First-principles data

the HoErReB6(310) surface (space group Pbam, #55) was studied in r2SCAN+rVV10, where its E_vac − E_F equals 4.02 eV.
the Sc2ZrWRu4(01-12) surface (space group R-3m, #166) was studied in LDA, where its E_vac − E_F equals 3.61 eV.
The (111) surface of pyrite-type NiAs2 (space group Pa-3) (no spin) was studied in LDA, where its E_vac − E_F equals 4.93 eV.
the ScVRu2(100) surface (space group P4/mmm, #123) was studied in r2SCAN, where its E_vac − E_F equals 3.56 eV.
Within r2SCAN, the RhPbBi(110) surface (space group Fmmm, #69) is found to have an E_vac − E_F of 3.89 eV.
the WB4(20-21) surface (space group P63/mmc, #194) was studied in r2SCAN, where its E_vac − E_F equals 5.25 eV.
Within r2SCAN, the TaSiSb(001) surface (space group P4/nmm, #129) is found to have an E_vac − E_F of 5.01 eV.
Within r2SCAN+rVV10, the Nb3Al2C(310) surface (space group P4132, #213) is found to have an E_vac − E_F of 4.20 eV.
Within r2SCAN, the RuIr2Zn9(116) surface (space group I4/mmm, #139) is found to have an E_vac − E_F of 4.57 eV.
the TiNiRh2(113) surface (space group P42/mmc, #131) (non-spin-polarized) was studied in r2SCAN, where its E_vac − E_F equals 4.54 eV.
Within r2SCAN+rVV10, the CsThIr3Si3(001) surface (space group P4/nmm, #129) is found to have an E_vac − E_F of 2.12 eV.
the Sc3Sb2Se(103) surface (space group Immm, #71) was studied in r2SCAN, where its E_vac − E_F equals 3.65 eV.